{"formula": "ordered Mg0.5Zn0.5Se", "sg": "R-3m", "xc": "SG4", "GH [GPa]": 39.65, "E_VRH [GPa]": 101.1, "elastic stiffness constant C11 [GPa]": 129.0, "elastic stiffness constant C12 [GPa]": 50.07, "elastic stiffness constant C13 [GPa]": 45.15}
{"formula": "CaMg2Al6C6", "sg": "P-31m", "xc": "r²SCAN", "ΔHf [eV/atom]": -0.28}